First-principles data

gas-phase dissociation RhCp(PH3) → RhCp + PH3; r²SCAN-D4//ωB97X-D3(BJ) (remark: not checked against measurements; a ground state's spin is unsure); bond cleavage energy at 0 K: 1.81 eV
the gas-phase dissociative electron attachment e⁻ + SiCl2(PH3) → SiCl(PH3)⁻ + Cl; ωB97M-V//ωB97X-D3(BJ) (remark: not checked against measurements; a ground state's spin is unsure); thermochemical threshold at 0 K: 3.42 eV
Ru in P63/mmc, cleavage through a sheet of interstitial H in the (0001) plane, 3.95 H per nm² or 1 per 4 primitive cells of the plane, neutral cell, cut between atomic planes 2.13 Å apart; r2SCAN meta-GGA (remark: not checked against measurements); relaxed work of separation W_sep (both surfaces combined): 5.10 J m⁻²
gaseous S(O)H2, name: dihydridooxosulfur; ωB97M-V without VV10//ωB97X-D3(BJ); μ_tot: 3.34 D
the reaction CH3CH2C* → CH3CHC* + H* on Mo/N-terminated β-Mo2N(001); harmonic transition-state theory on RPBE//rev-vdW-DF2; log10(k_1/s⁻¹), forward step, T = 200 °C: 10.0; log10(k_1/s⁻¹), forward step, T = 300 °C: 10.5; log10(k_1/s⁻¹), forward step, T = 400 °C: 10.9; log10 of the reverse reaction rate per site in s⁻¹ at unit coverages and 300 °C: 8.2
tetragonal (P42/nmc) HfO2 with Y on 6.25% of the cation sites and compensating vacancies on 1.56% of the O sites, stress-free, one quasi-random Hf30Y2O63 cell; DFT-LDA (remark: not checked against measurements); direction-averaged optical permittivity: 5.16
reaction MoO2I2(g) + 3/2 Si2H6(g) → Mo(s) + SiI2(g) + 2 SiO(g) + 9/2 H2(g); RPBE//rev-vdW-DF2 (remark: this method missed its lab check, putting depositions too far uphill); ZPE-uncorrected reaction energy (electronic energies only): 3.33 eV; Δ_rG at 200 °C, p_i = 1 bar for every gas: 0.13 eV; Δ_rG at 300 °C, p_i = 1 bar for every gas: -0.48 eV; Δ_rG at 400 °C, p_i = 1 bar for every gas: -1.09 eV
reaction of [Cu(H2O)4]⁺ with C5H8NO2⁻ in water yielding dissolved [Cu(C5H8NO2)(H2O)] plus 3 H2O, ligand, in any protonation state: L-prolinate; PBE0-D3(BJ)/SMD//B3LYP-D4 with no outer waters (remark: the same calculation in ωB97M-V/SMD missed its lab check; the method's mean absolute error on like measurements is 8.8 log units); log10 of the association constant at 25 °C: 11.9
amorphous indium gallium zinc oxide with an atomic ratio of In:Ga:Zn = 1:2:1, O atom (neighbours Ga at 1.85 Å (which has 4 O), Ga at 1.99 Å (5 O), In at 2.24 Å (6 O), In at 2.47 Å (6 O); 2.54 Å from the defect) at an O vacancy (charge +2; the missing O was bonded to 1 In and 2 Ga; nearest metals Ga at 2.1 Å, In at 2.4 Å, Ga at 2.5 Å, Ga at 3.2 Å and Ga at 3.4 Å); r²SCAN ΔSCF (remark: not checked against measurements; a learned potential made the glass; without the cell's charged background, about 0.2 eV higher per unit of positive charge); O 1s binding energy relative to the average for oxygen in the defect-free film: 0.60 eV
H2S adsorbed on the clean β-Ga2O3(010) surface, coverage 0.73 per nm², reacted: split into SH (on Ga) and H (on O), 1 S-H bond opened; rev-vdW-DF2//r²SCAN+rVV10 (remark: not checked against measurements; the surface is metastable, as it has a lower form; other products may be lower); E_ads for reactive adsorption from the gas phase (negative if exothermic): -2.46 eV
gaseous [(AlI3)2]⁻, doublet, rearranged, anion of: aluminium triiodide dimer; ωB97X-D3(BJ); d(Al–Al): 2.717 Å; Al-I distance (min.): 2.484 Å
isolated neutral Sr–In atom pair, lowest electronic state found, unrestricted calculation; scalar-relativistic Hartree-Fock (remark: unlike r2SCAN's); net number of unpaired electrons at 1.1 Å: 3; net number of unpaired electrons at 1.2 Å: 3; net number of unpaired electrons at 1.3 Å: 3; net number of unpaired electrons at 1.4 Å: 3; net number of unpaired electrons at 1.5 Å: 3
GaN(0001)-2×2, N adatom structure, H-covered, reaction GeH4(g) + H* → GeH3* + H2(g) (exchange with a surface group; the molecule's H atom bonds to the surface group's H atom, and the rest of the molecule stays on the surface) at a surface N adatom, cell cross-section 1.05 nm² parallel to the surface; r²SCAN+rVV10; zero-point energy correction to the activation energy from the adsorbed state: -0.02 eV; ZPE correction to the transition state energy, referenced to the separated reactants: 0.00 eV; zero-point vibrational energy (ZPVE) correction to the adsorption energy of the reactant before it reacts: 0.02 eV; zero-point vibrational energy (ZPVE) correction to the reaction energy between separated reactants and separated products: -0.18 eV
clean tungsten (110) surface, AlCl3 adsorbed on a full inhibitor layer of (dimethylamino)trimethylsilane (bound by SiMe3(NMe2) → SiC5H14N* + ½ H2; 2.0 per nm²), cell footprint 1.48 nm²; transition-state theory on optB88-vdW//r²SCAN+rVV10 (remark: not checked against measurements; with estimated vibrations); Arrhenius activation energy for molecular desorption (250 °C): 1.43 eV; base-10 logarithm of the rate constant for desorption of the intact molecule in s⁻¹ at 150 °C: -0.4; base-10 logarithm of the rate constant for desorption of the intact molecule in s⁻¹ at 250 °C: 2.9; base-10 logarithm of the rate constant for desorption of the intact molecule in s⁻¹ at 350 °C: 5.1
B(OH)F-OSi(OH)3 + H3PO4 reaction in water (B–O cleavage, borosilicate glass cluster model), 3 extra explicit H2O, [etchant] = 1 M, associative alternative to the lowest pathway found; LC-ωPBE-D3(BJ)/SMD//B3LYP-D4 (remark: this method missed its lab check); largest free energy barrier at 25 °C measured from the reactants or any preceding minimum: 55.7 kJ mol⁻¹
Mg3TiNi2 in Fd-3m, r2SCAN structure; PBEsol + Boltzmann transport with a constant relaxation time (remark: the same calculation in r2SCAN missed its lab check on Hall coefficients for a constant mean free path); weak-field ordinary Hall coefficient at 295 K: 3.66 ×10⁻¹⁰ m³/C